Calculations on B1 lead(II) selenide with r2SCAN+rVV10 yield a mass density of 8.20 g/cm^3, an energy relative to the most stable decomposition products of -357 meV per atom and an energy of cohesion of 3.55 eV per atom. Experimentally, it has a density of 8.15 g/cm³ (300 K) and a cohesive energy of 523 kJ/mol (heats of formation). With r2SCAN+rVV10, we obtain for BaMg₂P₂ [P3̄m1] a mass density of 3.31 g/cm^3, an energy relative to the most stable decomposition products of -120 meV per atom and an energy of cohesion of 3.72 eV per atom. Calculations on ThRu₂Ge₂ [I4/mmm] with DFT (r2SCAN) yield a mass density of 10.55 g/cm^3, an energy relative to the most stable decomposition products of -66 meV per atom, an energy of cohesion of 5.99 eV per atom and a density of states at the Fermi level of 0.45 per eV per atom. Calculations on Ba₆Ca₇ [R3̄m] with DFT (PBEsol) yield a mass density of 2.79 g/cm^3, an energy relative to the most stable decomposition products of 29 meV per atom and a density of states at the Fermi level of 1.13 per eV per atom. Calculations on In₂Se₂S [I4₁md] with DFT (r2SCAN) yield a mass density of 4.09 g/cm^3, an energy relative to the most stable decomposition products of 53 meV per atom and an energy of cohesion of 3.23 eV per atom. Calculations on Sc₃C [P3̄m1] with DFT (r2SCAN) yield a mass density of 3.10 g/cm^3, an energy of cohesion of 5.33 eV per atom and a density of states at the Fermi level of 0.578 per eV per atom. Calculations on CoSn(PO₄)₂ [P2₁/m] with r2SCAN+U yield a mass density of 4.28 g/cm^3 and an energy relative to the most stable decomposition products of 34 meV per atom. With r2SCAN+rVV10, we obtain for CaGeSe₂ [Pm] a mass density of 4.49 g/cm^3, an energy relative to the most stable decomposition products of 37 meV per atom and an energy of cohesion of 4.17 eV per atom. With DFT (r2SCAN), we obtain for GdSc₂N₃ [P3̄m1] a mass density of 6.32 g/cm^3, an energy relative to the most stable decomposition products of 74 meV per atom, an energy of cohesion of 6.38 eV per atom and a density of states at the Fermi level of 0.01 per eV per atom. With DFT (r2SCAN), we obtain for La6SnO12 [P-1] a mass density of 6.13 g/cm^3 and an energy of cohesion of 6.37 eV per atom. With DFT (r2SCAN), we obtain for Heusler Ni₂ZrGa [Fm3̄m] a mass density of 8.30 g/cm^3, an energy relative to the most stable decomposition products of 69 meV per atom, an energy of cohesion of 4.98 eV per atom and a density of states at the Fermi level of 0.80 per eV per atom. With DFT (r2SCAN), we obtain for Sr₂ZnP₂ [Ibam] a mass density of 4.01 g/cm^3, an energy relative to the most stable decomposition products of -58 meV per atom and an energy of cohesion of 3.48 eV per atom. Calculations on Ba₃MnNb₂O₉ (barium manganese niobate) [P3̄m1] with DFT (r2SCAN) yield a mass density of 6.29 g/cm^3, an energy relative to the most stable decomposition products of -46 meV per atom and an energy of cohesion of 6.26 eV per atom. As measured, it has a density of 6.337 g/cm³ (perovskite, theoretical density from lattice constants). With DFT (r2SCAN), we obtain for AuGeTe [Pmn2₁] a mass density of 8.22 g/cm^3, an energy relative to the most stable decomposition products of 34 meV per atom, an energy of cohesion of 3.23 eV per atom and a density of states at the Fermi level of 0.33 per eV per atom. Calculations on Mg₂CdTe₃ [P3m1] with r2SCAN+rVV10 yield a mass density of 4.45 g/cm^3, an energy relative to the most stable decomposition products of 2 meV per atom and an energy of cohesion of 2.94 eV per atom. With DFT (r2SCAN), we obtain for Sr₂RhO₄ (distrontium rhodate) [I4/mmm] a mass density of 5.94 g/cm^3, an energy relative to the most stable decomposition products of 12 meV per atom, an energy of cohesion of 5.12 eV per atom and a density of states at the Fermi level of 0.30 per eV per atom.